Computed values

r²SCAN+rVV10 predicts that monoclinic GeN2I2 (C2/m) has a calculated minimum direct band gap with spin-orbit coupling of 2.63 eV.
r²SCAN+rVV10 predicts that NaTl2InCl4 (P2/m) has a calculated minimum direct band gap with spin-orbit coupling of 1.43 eV.